| Compound | Space group | Case | Method | Remark | Result |
|---|---|---|---|---|---|
| N solute at the Σ9 (114)[1-10] STGB in fcc Ir | - | interstitial solute, areal density 0.8 nm⁻² | r2SCAN | a lower structure may exist | minimum N-Ir internuclear distance 2.03 Å; Bader charge on the nitrogen solute -0.94 e; expansion normal to the boundary relative to the clean boundary 0.04 Å |
| ring-opening reaction of cyclo[CCCHCHCHCH]* to adsorbed CCHCHCHCHC over Pt(111) | - | - | harmonic transition-state theory on RPBE//rev-vdW-DF2 | - | 200 °C forward rate constant, log10(k/s⁻¹) -1.0; 300 °C forward rate constant, log10(k/s⁻¹) 1.5; 400 °C forward rate constant, log10(k/s⁻¹) 3.2; log10 kr (s⁻¹) for the reverse reaction at 300 °C 0.8 |
| Rh_W in W(110) (site depth 2.2 Å) | - | - | rev-vdW-DF2 | - | vertical offset of Rh above the highest atoms of the clean substrate -2.26 Å; distance of Rh from the ideal lattice position 0.10 Å; Rh–W nearest-neighbour distance 2.71 Å; AIM atomic charge q_Rh -0.74 e; maximum host-atom displacement Δr_max 0.07 Å |
| Mo(CO)6 adsorbed on bare TiN(111), ending in Ti | - | coverage 1.08 per nm², intact | r2SCAN+rVV10 | the slab's magnetism is unchecked; the slab's magnetism is probably much exaggerated | minimum Mo-Ti distance between adsorbate Mo and surface Ti 2.66 Å; minimum O-Ti distance between adsorbate O and surface Ti 2.04 Å; minimum C-Ti distance between adsorbate C and surface Ti 2.10 Å; largest change in molybdenum-carbon bond length on adsorption 0.333 Å; largest change in carbon-oxygen bond length on adsorption 0.265 Å |
| cubic BN (F-43m) doped with Ge on 6.25% of the N sites (5.3×10²¹ cm⁻³) | - | without spin-orbit coupling, r2SCAN cell size and shape kept as before doping, periodically spaced neutral dopants, local point group -43m | TASK on r2SCAN geometries | not checked against measurements; another form is close in energy, and other methods may prefer it; its carriers are neither clearly free nor bound; the valence band edge is ill-defined | calculated centre of gravity of the lowest minority-spin impurity band in the gap above the valence-band edge 1.79 eV; calculated lower band edge of the lowest impurity band in the minority-spin channel inside the gap, above the valence-band top 1.59 eV; calculated top of the lowest minority-spin impurity-derived gap band above Ev 2.62 eV; electron filling of the lowest-energy minority-spin impurity band in the bandgap 96 %; percentage of the lowest minority-spin impurity band in the gap residing on Ge 37 %; projected weight on the germanium dopant's neighbours of the lowest minority-spin impurity band in the band gap 29 % |
| Ni2Si | Pnma | Sc migration by the vacancy mechanism, on Ni's site, paired with a vacancy of Ni, axes b < a < c | r2SCAN | this method missed its lab check | extrinsic diffusion activation energy (fixed vacancy concentration) 1.56 eV |
| V_N + 2H defect close to the interface of Si3N4 on the polar faces of GaN | - | interface 2 (Si3N4 on N-polar GaN(000-1)), 6.0 Å into the GaN | r2SCAN | one site in one model; its depth differs with its charge; not checked against measurements | binding energy (positive if bound) relative to 2 separate atoms of interstitial H 4.9 Å into the GaN (Fermi level at the VBM of GaN) 0.43 eV; binding energy (positive if bound) relative to 2 separate atoms of interstitial H 4.9 Å into the GaN (Fermi level at mid-gap of GaN) 0.43 eV |
| aluminum diffusion along the [001]-tilt Σ13 (510) symmetric grain boundary in bcc Mo | - | - | RPBE | the same calculation in r2SCAN missed its lab check; may depend on the cell's width | Em of the substitutional Al–Mo vacancy pair along [001] 1.63 eV; Em^[1-50] (Al interstitial/interstitialcy) 3.95 eV |
| a-In–Ga–Zn–O with cation ratio In:Ga:Zn = 5:1:3 | - | Zn atom (bonded to 5 O; 3.99 Å from the defect) at an O vacancy holding one H (charge +1; as H on metal; the missing O was bonded to 2 In and 2 Zn; nearest metals Zn at 1.8 Å, In at 2.2 Å, In at 2.2 Å, Zn at 2.9 Å and Zn at 3.5 Å) | r2SCAN | not checked against measurements; a learned potential made the glass; without the cell's charged background, about 0.2 eV higher per unit of positive charge; with the core hole its sign may differ | initial-state Zn 1s binding energy relative to the average for zinc in the defect-free film -0.21 eV; Zn 1s binding energy shift in the initial-state approximation, relative to the same atom without the defect 0.06 eV |
| diamond (C) | - | Mg-vacancy complex, charge +1, spin 3/2, about C2h symmetry, nucleus: C with 4 C at 1.53 to 1.55 Å, 2.4 Å from the atom with the most spin, mean of 2 alike | r2SCAN on HSE06 geometries | a state with opposed spins is lower; the ground state is unsure; in a test radical the isotropic part was over 25% off the all-electron value | A_iso(¹³C) 9.38 MHz; dipolar part of the ¹³C hyperfine interaction, (A∥ − A_iso)/2 1.68 MHz |
| Si-site vacancy at the Si-terminated surface of the MnP-type PdSi(001) slab | - | unreconstructed surface, lowest-energy termination | RPBE + transition-state theory with r2SCAN vibrations | the same calculation in r2SCAN missed its lab check on pure metals' adatoms; its lowest form is 2 × Si vacancy plus Si adatom; a lower path may exist; a lower form of the defect may exist; may depend on the cell's size; may not be converged with the cell's size; this ideal face wouldn't be stable in equilibrium | log10[Dd (cm²/s)] along [010] at T = 300 °C -11.4 |
| the reaction CH3CH2OH* → CH3CHOH* + H* on Ru(0001) precovered with 1.3 dmpd per nm² | - | 1.59 nm² cell, dmpd: 2,4-dimethylpentadienyl | harmonic transition-state theory on RPBE//rev-vdW-DF2 | any barrier to entering the layer is left out | base-10 logarithm of the reaction probability per incident gas molecule at 300 °C, if not blocked by the layer -12.1 |
| HfZrO4 | Pc | La on Hf's site next to N on O's site, polar orthorhombic phase, Hf and Zr in alternate (001) planes, charge 0, on the O site with 2 Hf at 2.12 to 2.24 Å and 2 Zr at 2.15 to 2.26 Å, atom: N with 1 O at 1.52 Å, 1 Hf at 2.14 Å, 2 Zr at 2.14 to 2.40 Å and 1 La at 2.50 Å, part of the defect | r2SCAN | - | QTAIM atomic charge of N in the ground state -0.97 e |
| the gas-phase ligand exchange B(CH2CH3)(CH3)2 + Zn(C2H5)2 → B(CH2CH3)2(CH3) + Zn(C2H5)(CH3) | - | - | ωB97X-D3(BJ) | - | relative entropy ΔS of the singlet TS in step 2 of 2 at 298 K and 1 bar (separated reactants as zero) -212.3 J/(mol K); ΔZPE‡ relative to separated reactants (singlet path, step 2 of 2) 9.6 kJ mol⁻¹ |
| atomic H on Co–Si-terminated CoSi(100) in the presence of 10.2 preadsorbed H per nm² | - | slab cell with a surface area of 1.56 nm² | rev-vdW-DF2 | this method missed its lab check on clean surfaces | energy of formation from H2(g) 0.01 eV |
| non-crystalline In-Ga oxide of metal composition In:Ga = 2:1 | - | O atom (bonded to 3 In; to 2 In and 1 Ga without the defect; 3.33 Å from the defect) at an O vacancy holding two H (charge 0; as two H on metals; the missing O was bonded to 2 In and 2 Ga; nearest metals In at 1.9 Å, Ga at 2.1 Å, In at 2.1 Å, Ga at 2.9 Å and Ga at 3.4 Å) | HSE06 on r2SCAN geometries | such values missed their lab check; a learned potential made the glass; includes a lasting rearrangement of the glass | ¹⁷O QCC (C_Q) -3.03 MHz |
| vacant O site near the interface of the Hf0.5Zr0.5O2/SiO2 stack on the (001) face of Si | - | within the amorphous Hf0.5Zr0.5O2 layer, at a distance of 1.7 Å from its first boundary with SiO2 (interface 2), site with 3 nearest-neighbor Hf | r2SCAN | one site in one model; shallow levels aren't counted; a lower structure may be missing | equilibrium charge state at EF = E_VBM of Si 2 e; q(EF = EC), Si 0.00 e |
| a bilayer of α-In2Se3-type Al2Te3 (fourfold side down) on α-In2Se3-type Al2Te3 (fourfold side up) in AcBbA CbBaC stacking | - | sites lettered from the bottom, anions in capitals | r2SCAN+rVV10 | not checked against measurements | calculated band gap 1.06 eV |
| (Li, Al)-codoped w-ZnO with Li on 16.7% and Al on 16.7% of cation sites | - | σ = 0, Zn32Li8Al8O48 SQS (one configuration), lowest path found for P reversal of 48 f.u., no constraint on the path | HSE06 on r2SCAN+rVV10 geometries | not checked against measurements | polarization reversal barrier 38.3 meV per formula unit |
| interstitial N at the coincidence interface of Si-terminated NiSi2(111) with N-terminated TiN(111) | - | most stable interstitial configuration, interfacial area of 0.88 nm² per solute, 7:12 surface-cell matching, rotated 10.9°, strains of -2.8% and -2.8% applied to TiN | r2SCAN | not checked against measurements; an idealized interface, with no sites tried inside the TiN | energy change on segregation from an interstitial site in bulk NiSi2 (negative if energetically favourable) -1.91 eV |
| Be-substituted Si3Ge (P-4m2, 2.08% of Si atoms replaced, dopant density 7.5×10²⁰ cm⁻³) | - | ordered alloy, neutral dopants (periodic supercell), site neighbored by 2 Si and 2 Ge, pristine r2SCAN lattice, site symmetry mm2, spin-orbit coupling excluded | TASK on r2SCAN geometries | not checked against measurements; another form is close in energy, and other methods may prefer it | number of valence-band holes per acceptor 2 |
| c-In2O3 | - | N interstitial, q = +3, without phonon-carrier scattering | PBEsol (partly with r2SCAN force constants) + T-matrix and Boltzmann transport | the same calculation in r2SCAN missed its lab check on dopants that give free carriers; the defect's scattering is probably a little low; rough, as an atom is too loosely held to be harmonic | defect concentration nd that lowers κL by 10% at 300 K 1.9e+19 per cm³; defect concentration nd that lowers κL by 50% at 300 K 3.3e+20 per cm³ |
| non-crystalline Ga-Zn oxide of metal composition Ga:Zn = 1:1 | - | O atom (neighbours Ga at 1.89 Å (which has 4 O), Ga at 1.90 Å (4 O), Ga at 1.99 Å (4 O), Zn at 2.48 Å (4 O); 2.62 Å from the defect) at an O vacancy (charge +2; the missing O was bonded to 1 Ga and 3 Zn; nearest metals Ga at 2.2 Å, Zn at 2.7 Å, Zn at 2.8 Å, Zn at 2.8 Å and Zn at 3.1 Å) | LAK on r2SCAN geometries | such values missed their lab check; a learned potential made the glass; includes a lasting rearrangement of the glass | ¹⁷O QCC (C_Q) 3.01 MHz; asymmetry ηQ of the quadrupole coupling tensor 0.40 |
| amorphous In-Ga-Zn oxide (In:Ga:Zn = 1:3:2) | - | Ga atom (bonded to 4 O; 2.93 Å from the defect) at interstitial H (charge -1; as H on metal; nearest metals Zn at 1.8 Å, In at 2.0 Å, Zn at 2.6 Å, Ga at 2.8 Å and Ga at 2.9 Å) | LAK on r2SCAN geometries | such values missed their lab check; a learned potential made the glass; usually not the lowest form at this charge | ⁷¹Ga quadrupolar coupling constant C_Q 11.8 MHz |
| amorphous In-Ga oxide (In:Ga = 1:2) | - | O atom (neighbours Ga at 1.82 Å (which has 3 O), Ga at 1.89 Å (5 O), In at 2.10 Å (6 O); 2.7 Å from the defect) at an O vacancy (charge 0; the missing O was bonded to 3 Ga; nearest metals Ga at 1.4 Å, Ga at 1.6 Å, Ga at 2.3 Å, In at 3.2 Å and In at 3.7 Å) | r2SCAN | not checked against measurements; a learned potential made the glass; includes a lasting rearrangement of the glass; with the core hole its sign may differ | initial-state O 1s binding energy relative to the average for oxygen in the defect-free film -0.80 eV; O 1s binding energy shift in the initial-state approximation, relative to the same atom without the defect -0.76 eV |
| Si2H6 on suspended monolayer hexagonal BN | - | not dissociated, surface concentration 0.74E14 cm-2 | rev-vdW-DF2//r2SCAN+rVV10 | not checked against measurements | electronic adsorption energy ΔE_ads, exothermic negative -0.28 eV |
| polar orthorhombic (Pca21) ZrO2 with Ba on 6.25% of the cation sites and Nb on 12.5% of the cation sites | - | σ = 0, Zr26Nb4Ba2O64 SQS (one configuration), monodomain, direction 1 = longest axis, direction 3 = +P defined from the fluorite structure | HSE06 | not checked against measurements | piezoelectric modulus d33 -5.2 pm/V; piezoelectric modulus d31 -18.9 pm/V; piezoelectric modulus d32 -5.2 pm/V; piezoelectric modulus d15 -10.1 pm/V; piezoelectric modulus d24 4.5 pm/V; film piezoelectric modulus d33,f under substrate clamping, along c -8.42 pm/V |
| Pb2ZrTiO6 | R3m, No. 160 | substitutional Ag impurity at the Zr site | DD-RSH-CAM | a charge may not be stable; a further charge may be stable | most positive stable charge 4 e |
| N_O-F complex near the a-Al2O3/a-InGaZnO4 interface | - | 0.2 Å deep in a-InGaZnO4, measured from interface 1 | HSE06 | one site in one model; its depth differs with its charge; not checked against measurements | fluorine binding energy (positive when bound, relative to the free atom) for a charge-conserving reaction at q = +1 3.83 eV; fluorine binding energy (positive when bound, relative to the free atom) for a charge-conserving reaction at q = 0 3.80 eV; fluorine binding energy (positive when bound, relative to the free atom) for a charge-conserving reaction at q = -1 3.75 eV; energy gain on capture of a free F atom (positive if bound), Fermi level at the a-InGaZnO4 conduction band minimum 4.01 eV |
| Al2SbAs | P-4m2 | Bi on Al's site, an ordered alloy | DD-RSH-CAM | spin-orbit coupling matters here, and is left out | ε(+/0) − Ev 0.64 eV; Ec − ε(+/0) 0.79 eV |
| α-quartz SiO2(0001) with a geminal silanol density of 9.7 nm⁻² | - | Ti atom (bonded to 4 F, and to 2 O of the surface) of intact adsorbed TiF4, at a coverage of 0.70/nm² | r2SCAN ΔSCF on r2SCAN+rVV10 geometries | not checked against measurements; less sure, as electrons probably drifted into a level that the hole pulls down; less sure for a transition metal in a compound | EB(Ti 2p3/2) − EB(Ti 2p3/2 of Ti bonded to 4 F in gas-phase TiF4) -2.15 eV; Ti 2p3/2 BE shift due to final-state effects, referenced to Ti with 4 bonded F neighbors in TiF4 vapor -1.44 eV |
| the aqueous cleavage of the Ge-O bond of Ge(OGeH3)2(OH)-OGeH3 (a cluster model of GeO2) by HF with H3O⁺ | - | 3 further explicit waters, etchant at 1 mol/L, its parts already together, associative path | ωB97M-V/SMD//B3LYP-D4 | this method missed its lab check | Eel(reactant complex) − Eel(separated reactants) -60.6 kJ mol⁻¹; ΔE_elec of TS1 (Ge–F formation, 2 H transfers) vs. separated reactants -38.5 kJ mol⁻¹; electronic energy of INT (adduct) relative to infinitely separated reactants -85.0 kJ mol⁻¹; TS2 electronic energy (Ge-O bond breaks, vs. free reactants) -62.7 kJ mol⁻¹; electronic energy of the post-reaction complex with respect to the separated reactants -65.0 kJ mol⁻¹ |